Simulation summary

Y₆Pd₅Cu (No. 65) / r2SCAN / mean Bader basin volume (Y): 15.7 Å³ / mean Bader basin volume (Pd): 27.6 Å³ / mean Bader basin volume (Cu): 23.5 Å³
YPtGe (No. 44) / r2SCAN / mean Bader basin volume (Y): 14.6 Å³ / mean Bader basin volume (Pt): 25.2 Å³ / mean Bader basin volume (Ge): 18.4 Å³
HfZr3Cu2 (P4/mmm) / r2SCAN / mean Bader basin volume (Hf): 22.6 Å³ / mean Bader basin volume (Zr): 17.6 Å³ / mean Bader basin volume (Cu): 19.1 Å³
C8H10CoN4O6S2 (P-1) / r²SCAN+rVV10 / mean Bader basin volume (Co): 10.1 Å³ / mean Bader basin volume (C): 7.2 Å³ / mean Bader basin volume (O): 16.3 Å³ / mean Bader basin volume (N): 13.1 Å³ / mean Bader basin volume (H): 2.6 Å³ / mean Bader basin volume (S): 28.4 Å³
Sr₂Pa₂O₅Se₂ (No. 139) / r2SCAN / mean Bader basin volume (Sr): 17.9 Å³ / mean Bader basin volume (Pa): 17.2 Å³ / mean Bader basin volume (O): 17.6 Å³ / mean Bader basin volume (Se): 34.0 Å³
Ca₂Cu₇Al₁₂ (No. 147) / r2SCAN / mean Bader basin volume (Ca): 13.6 Å³ / mean Bader basin volume (Cu): 26.0 Å³ / mean Bader basin volume (Al): 10.9 Å³
Pd₆CuAl₅ (No. 71) / r2SCAN / mean Bader basin volume (Pd): 20.7 Å³ / mean Bader basin volume (Cu): 11.7 Å³ / mean Bader basin volume (Al): 6.5 Å³
Y₄PtBi (No. 11) / r2SCAN / mean Bader basin volume (Y): 21.2 Å³ / mean Bader basin volume (Pt): 40.4 Å³ / mean Bader basin volume (Bi): 45.5 Å³
BaPt₂Ga₄ (No. 71) / r2SCAN / mean Bader basin volume (Ba): 23.6 Å³ / mean Bader basin volume (Pt): 24.2 Å³ / mean Bader basin volume (Ga): 15.7 Å³
ScRh3In2 (Cmmm) / r2SCAN / mean Bader basin volume (Sc): 9.8 Å³ / mean Bader basin volume (Rh): 19.2 Å³ / mean Bader basin volume (In): 15.4 Å³
KMnPaO₅ (No. 15) / r²SCAN+U / mean Bader basin volume (K): 19.5 Å³ / mean Bader basin volume (Mn): 9.4 Å³ / mean Bader basin volume (Pa): 16.0 Å³ / mean Bader basin volume (O): 17.2 Å³
MgInGaO4 (R3m) / r2SCAN / mean Bader basin volume (Mg): 4.9 Å³ / mean Bader basin volume (In): 11.8 Å³ / mean Bader basin volume (Ga): 8.0 Å³ / mean Bader basin volume (O): 14.1 Å³